vdW-DF3-opt2 gives ordered In1.5Al0.5O3(11-20) surface (P-6m2, No. 187) (t_film = 6.8 Å) an ionization energy of 6.2 eV.

hybrid DFT (HSE06) gives LaZrSbO6(11-20) surface (P312, No. 149) (t_film = 5.4 Å) an ionization energy of 7.6 eV.